{"formula": "MnPd4Al", "sg": "Cmmm", "xc": "DFT (r2SCAN)", "number of electrons in occupied 3d states per Mn atom": 5.4, "barycentre of the filled part of the Mn 3d band referenced to the Fermi energy [eV]": -3.19, "number of electrons in occupied 4d states per Pd atom": 9.4, "barycentre of the filled part of the Pd 4d band referenced to the Fermi energy [eV]": -3.08, "number of electrons in occupied 3p states per Al atom": 2.2, "barycentre of the filled part of the Al 3p band referenced to the Fermi energy [eV]": -4.08}
{"formula": "lanthanum orthotantalate", "sg": "C2/c, monoclinic", "xc": "GW (G0W0@r2SCAN)", "theoretical E_g [eV]": 6.2}